First-principles data

Within rev-vdW-DF2, the band of the bend of OH bonded to Si (the highest in wavenumber of 3 such; one mode per cell) at the reacting site after the step O-H* + RuCpEt(CO)2 → O-Ru(C5H5)(CO)2* + C2H6 on hydroxylated (101) face of α-cristobalite SiO₂ with 4.9 OH nm⁻² present as single silanols (simulation cell of 1.6 nm²) (remark: not checked against measurements; the product may have lower forms) is found to have an infrared intensity per cell for polarization perpendicular to the surface of 47 km/mol.